According to HSE06, the oxygen interstitial (O_i) in the vicinity of the SiO₂–4H-SiC(112̄0) interface (1.1 Å into the 4H-SiC from interface 2, bonded to 2 Si at charge 0, bonded to 2 Si at charge -2) (remark: one site in one model; its rebonding leaves an atom further out short of a bond; not converged with the cell's size; its depth differs with its charge; this method missed its lab check) has a -1/-2 CTL referenced to the 4H-SiC VBM of 2.25 eV, a -1/-2 charge-transition level with respect to the 4H-SiC CBM, positive below it of 0.88 eV, an ε(-1/-2) − E_VBM, a-SiO₂ of 4.38 eV and a trap level (-1/-2) below E_C of a-SiO₂ of 3.09 eV.